Simulation summary

crystal & system & method & remark & result \\
\hline
Si2H6 adsorbed on Ir(111) precovered with 7.8 F per nm² & 1.03 nm² cell & rev-vdW-DF2 & an adsorbed state may be short-lived; only a state on top of the layer, and a chemisorbed one may have been missed; it may split as it lands & Si-H bond length of the adsorbed species 1.49 angstrom; Si–Si bond distance in the adsorbate 2.38 angstrom \\
Si3H8 adsorbed on Si-terminated C54-TiSi2(111) precovered with 8.8 Si per nm² & 1.36 nm² cell & rev-vdW-DF2 & - & Si-H bond length of the adsorbed species 1.50 angstrom; Si–Si bond distance in the adsorbate 2.35 angstrom \\
SiHN(C(CH$_3$)(NCH(CH$_3$)$_2$))(CH(CH$_3$)$_2$) adsorbed on the Cu(111) surface & - & rev-vdW-DF2 & - & Si-H bond length of the adsorbed species 1.58 angstrom \\
SiH3Cl adsorbed on Si-terminated CoSi2(111) & - & rev-vdW-DF2 & - & Si-H bond length of the adsorbed species 1.49 angstrom; Si-Cl bond length of the adsorbed species 2.08 angstrom \\
SiHOC(CH3)(CHC(CH3)(O)) adsorbed on Ru(0001) & - & rev-vdW-DF2 & - & Si-H bond length of the adsorbed species 1.50 angstrom \\
SiHN(C(CH3)(NCH(CH3)2))(CH(CH3)2) adsorbed on Ni/Si-terminated NiSi(010) (axes b < a < c) & - & rev-vdW-DF2 & - & Si-H bond length of the adsorbed species 1.50 angstrom \\